First-principles data

Task: estimate the PW91 result for the HfNF(110) surface (space group F-43m, #216) (16.3 Å thin film).
Answer: ionization potential 4.97 eV

Task: estimate the PBE result for the (10-11) surface of HfZr4Se10 (space group R-3m) (8.5 Å film).
Answer: ionization potential 5.48 eV

Q: What does PBE+D3(BJ) give for a 2D sheet of InTe (space group P6₃/mmc, #194) (layer count 2)?
A: The ionization potential is 5.05 eV.

Q: What does PBEsol give for the orthorhombic ZnCl₂(100) surface (12.8 Å thin film)?
A: The ionization potential is 7.12 eV.

Task: estimate the PBE0@PBE result for the (100) surface of CaSrO4 (space group I422) (9.7 Å film).
Answer: ionization potential 5.46 eV

Q: What does PBE give for the ordered Mg₀.₅Zn₀.₅Te(11-20) surface (space group P3m1, #156) (4.5 Å thin film)?
A: The ionization potential is 5.80 eV.

Task: estimate the LDA result for a 2D sheet of ordered MoS₁.₅Se₀.₅ (space group Cm, #8) (layer count 2) (remark: doubtful).
Answer: ionization potential 5.20 eV

Q: What does PBE+D3(BJ) give for a 2D sheet of ScSbSe₂Te (space group R3m, #160) (layer count 2) (remark: doubtful)?
A: The ionization potential is 4.25 eV.

Task: estimate the PBE0@PBE result for the ordered ZnS₀.₇₅Se₀.₂₅(010) surface (space group Cm, #8) (9.6 Å thin film).
Answer: ionization potential 7.17 eV

Task: estimate the PBE+D3 result for the ZnHg₂STe₂(010) surface (space group Imm2, #44) (6.6 Å thin film).
Answer: ionization potential 4.63 eV

Q: What does HSEsol give for the WNiO₄(001) surface (space group P2/c, #13) (7.3 Å thin film) (remark: not the ground state)?
A: The ionization potential is 7.87 eV.

Q: What does PBEsol give for the wurtzite BN(11-20) surface (6.4 Å thin film)?
A: The ionization potential is 6.52 eV.

Q: What does HSE06@PBE give for the phenacite-type Ge₃N₄(0001) surface (4.7 Å thin film)?
A: The ionization potential is 6.94 eV.

Task: estimate the r2SCAN result for the (110) surface of chalcopyrite MgSiP2 (space group I-42d) (16.2 Å film).
Answer: ionization potential 5.63 eV

Task: estimate the PBEsol result for the InSr₂PO₆(110) surface (space group Fm-3m, #225) (5.4 Å thin film).
Answer: ionization potential 4.70 eV

Q: What does TPSS give for a (001) film of HfTiO4 (about 7 Å thick (on the ordered crystal's own axes))?
A: The ionization potential is 7.19 eV.